First-principles data

Y4SiSeS2 (No. 10) | DFT-LDA (remark: doubtful: it includes the strain energy of another functional's geometry) | E_form -1.8 eV atom⁻¹
Ba2Cu3Se2O2 (No. 139) | DFT (PBEsol) | E_form -1.3 eV atom⁻¹